r2SCAN-D4/SMD//B3LYP-D4 predicts that the aqueous-phase reaction of HF2⁻ with Si(SiH3)2F-SiH3 (Si cluster model) that breaks the Si-Si bond (associative attack at 1 molar etchant, with 3 more water molecules included explicitly) (remark: this method missed its lab check; no saddle was found, so a constrained structure stands in for it) has a Gibbs free energy of the first transition state (Si-F bond formation) relative to the separated reactants at 25 °C of 38.5 kJ mol⁻¹.
DFT-LDA gives erbium-doped wurtzite AlN (16.7% of cation sites) (zero stress, one Al40Er8N48 SQS supercell, best unconstrained minimum-energy path found for switching 48 f.u.) (remark: not checked against measurements) a polarization switching barrier of 71.0 meV per formula unit.
r2SCAN-D4//ωB97X-D3(BJ) predicts that the gas-phase dissociative electron attachment e⁻ + AlCl2(NEt2) → AlCl(NEt2) + Cl⁻ (remark: not checked against measurements) has a thermodynamic energy threshold E_thr at 0 K of 1.42 eV.
r2SCAN meta-GGA predicts that the extrinsic (extra-plane) stacking fault on (0001) in InN (P6_3mc, No. 186) has an excess volume per unit fault area, ΔV/A of 0.058 angstrom and a potential energy offset for electrons across the fault, cation-face side minus anion-face side of -0.281 eV.
r2SCAN on r2SCAN+rVV10 geometries gives reacted SiHCl3 (split into Cl2HSi (on Si) and Cl (on Si)) on bare Si(100) p(2×2) surface with tilted dimers (θ = 0.85 nm⁻²) (remark: other products may be lower) an adsorbate-induced vacuum level shift relative to the adsorbate-free surface of 0.09 eV.
HSE06 on r2SCAN geometries predicts that a Ga atom (bonded to 4 O; 3.16 Å from the defect) at interstitial H (charge +1; as a hydroxyl; nearest metals Zn at 2.4 Å, In at 2.5 Å, Zn at 2.8 Å, Zn at 2.9 Å and Ga at 3.2 Å) in underdense amorphous InGaZnO4 of density 4.75 g/cm³ (remark: such values missed their lab check; a learned potential made the glass; includes a lasting rearrangement of the glass) has a C_Q(⁷¹Ga) of 22.2 MHz.
DFT-LDA predicts that wurtzite Al0.83Sc0.17N with oxygen substituted on 12.5% of anion sites and a compensating cation-vacancy concentration of 4.17% of cation sites (fully relaxed, single Al38Sc8N42O6 SQS) (remark: not checked against measurements) has an a-axis length of 3.170 angstrom and a lattice parameter c of 4.917 angstrom.
r2SCAN meta-GGA gives lanthanum-doped wurtzite Al0.67Sc0.33N (16.7% of cation sites) (unstressed, one Al24Sc16La8N48 SQS, uniform polarity inversion across the flat-layer hexagonal state) (remark: the same calculation in r2SCAN+rVV10 missed its lab check; real films switch at far lower fields) an intrinsic coercive field for forward switching, from the steepest slope of the energy path of 26.1 MV/cm and a theoretical intrinsic coercivity from the steepest slope of the polarization-reversal path, backward of 27.5 MV/cm.
HSE06 hybrid DFT gives a B substitutional on O (B_O) in cuprite (Cu2O) a ZPL (e⁻ capture at q = +1) of 1.17 eV, a reorganization energy for electron capture by the q = +1 defect of 0.36 eV, an average phonon energy ⟨ħω⟩ for electron trapping at a defect of charge +1 of 53 meV, a classical electron capture barrier for charge state +1 of 0.47 eV, a luminescence peak if a centre of charge +1 captures an electron radiatively of 0.82 eV and an emission bandwidth at 300 K for electron capture by a center of charge +1 of 0.37 eV.
r2SCAN+rVV10 gives Ga(NEt2)3 adsorbed on α-cristobalite SiO2(101) with 4.9 single silanols per nm² (coverage 0.61 per nm², intact) (remark: this method missed its lab check; counts from the monomer, though the vapour can be largely dimers; at best metastable, as a reacted form is lower in r2SCAN+rVV10) an E_ads (negative for stable adsorption) of -1.36 eV.
HSE06 on r2SCAN+rVV10 geometries predicts that polar orthorhombic (Pca21) Hf0.5Zr0.5O2 with Y on 6.25% of the cation sites and Ta on 6.25% of the cation sites ((001) film at +2% biaxial strain, one quasi-random Hf14Zr14Y2Ta2O64 cell) (remark: not checked against measurements) has a theoretical band-gap energy (counting any defect levels) of 5.32 eV.
r2SCAN+rVV10 with HSE06 band edges predicts that an Ag substitutional on Sn (Ag_Sn) in alpha-OSn (remark: this method missed its lab check) has a highest stable charge state of 0.00 e and a lower end of the stable charge-state range of -1 e.